DFT results

ZrTi3Pd12 (P4/mmm) by r2SCAN => density of states within about 0.4 eV of the Fermi level 0.763 states/eV per atom
LaOH (F-43m), neutral O vacancy, 24-atom cell, from the pure elements by PBEsol => formation energy 6.46 eV
Cs3GeF7 (P4/mbm), neutral Cs-site vacancy (6-fold site), 44-atom cell by HSE06 => computed widest gap near the Fermi level 6.950 eV, computed gap between filled and empty levels 0.132 eV, net spin moment of the cell 1 μB, largest spin moment on one atom 0.421 μB
BeZnTe2 (Pmn21) by PBEsol => static dielectric constant 10.1
BaMgLaBiO5 (Imm2) by TPSS => mean electron effective mass 1.04 electron masses
Sc4CdZnO8 (F-43m) by LDA => computed widest gap near the Fermi level 2.988 eV, computed gap between filled and empty levels 2.988 eV
beta-CdC2O4, substitutional B impurity at the C site, 1 in 8 by PBEsol => substitution energy -0.32 eV
Hf3CoGe2 (Pnma) by HSE06 (remark: doubtful: it includes the strain energy of another functional's geometry) => formation energy -0.59 eV per atom
SnZnSSe (R3m), ultrathin sheet, 3 layers by LDA (remark: doubtful) => mean electron effective mass 0.44 electron masses
(0 0 1)-oriented Sc4CSn2 surface (I4/mmm), 22.2 Å film by MS0 => work function 3.53 eV
In2Sn7 (P-31m) by r2SCAN => density of states within about 0.2 eV of the Fermi level 0.432 states/eV per atom
(1 0 0)-oriented Al6AsSb5 surface (C2), 12.9 Å film by PBEsol+D3 => computed band gap 0.62 eV
AgCuTeO (P4/nmm), (100) surface, 11.3 Å film by r2SCAN => mean distance to the nearest neighbour 2.297 Å, distance between the film's outermost nuclei 10.76 Å, shortest distance between two atoms 1.876 Å
SnGe4C (Cm), In substituting for Ge (next to 1 C), 4.17% In by LAK => density of states within about 0.4 eV of the Fermi level 0.097 states/eV per atom
Co7Pt (Fm-3m), substitutional Pd impurity at the Pt site, 1 in 4 by PBEsol => density of states within about 0.4 eV of the Fermi level 1.134 states/eV per atom, spin polarisation near the Fermi level -63.22 %, net spin moment of the cell 48.32 μB, largest spin moment on one atom 1.799 μB
Ce2CuPtIn (Pmc21) by OFR2 (remark: doubtful: it includes the strain energy of another functional's geometry) => energy of mixing from Ce2Pt2In and Ce2Cu2In in the P4/mbm structure -21.67 meV/atom
(1 1 0)-oriented Ir3CoSi2 surface (Pmc21), 10.4 Å film by HSE06 (remark: doubtful: it includes the strain energy of another functional's geometry) => surface energy 2.41 J/m²
V2MnMo (P4/mmm) by r2SCAN => density 8.029 g/cm³, mean distance to the nearest neighbour 2.570 Å, mean distance from Mo to its 8 nearest neighbours 2.570 Å, mean distance from Mn to its 8 nearest neighbours 2.570 Å
CsK2AsO4 (I-42m) by PBEsol => elastic constant C33 36.02 GPa, elastic constant C44 10.05 GPa, Poisson's ratio (Hill average) 0.366, longitudinal speed of sound in a polycrystal 3.608 km/s, transverse speed of sound in a polycrystal 1.657 km/s, elastic Debye temperature 205.1 K
(1 0 0)-oriented BaNi2Ga2 surface (I4/mmm), 10.4 Å film by MS0 (remark: doubtful: it includes the strain energy of another functional's geometry) => surface energy 0.90 J/m²
(11-20)-oriented Sc5C surface (R-3m), 4.9 Å film by r2SCAN+D3(BJ) => density of states within about 0.2 eV of the Fermi level 1.537 states/eV per atom
InAl4P2As3 (I-4m2), substitutional Ti impurity at the In site, 1 in 5 by r2SCAN => net spin moment of the cell 1 μB, largest spin moment on one atom 0.867 μB
(1 1 0)-oriented Ga2AlN3 surface (C2221), 12.7 Å film by PBEsol => electron affinity 5.59 eV
CdI2-type CoBr2 by r2SCAN+rVV10 => volume 24.3 Å³ per atom